First-principles data

Pt2Si3(10-10) slab [No. 194], 10.1 Å thick by r²SCAN → vacuum work function 4.97 eV
D019 WIr3 [P63/mmc], (10-10) surface, 9.5 Å film by r2SCAN+D3(BJ)-ATM → vacuum work function 5.09 eV
RhRuHf2(110) slab [No. 123], 6.8 Å thick by vdW-DF3-opt2 → vacuum work function 4.54 eV
ordered Ta0.6Nb0.4W(110) slab [No. 10], 7.1 Å thick by r²SCAN → vacuum work function 3.99 eV
Rh5Ta4, (100) film, ~8 Å thick ({110} of the parent cubic lattice) by DFT-LDA → vacuum work function 4.55 eV
ZnCu2PdY4(11-20) slab [No. 166], 12.2 Å thick by r²SCAN → vacuum work function 3.31 eV
Al3RuTa2(10-10) slab [No. 194], 8.8 Å thick by HSEsol+SOC → vacuum work function 4.16 eV
UIrSi3 [I4mm], (100) surface, 8.2 Å film by PBEsol+D3(BJ) → vacuum work function 4.23 eV